Calculated properties

Sn₂TiSe₆ in C2/m, #12 was studied in rVV10, where its mean atomic volume equals 26 Å³ per atom.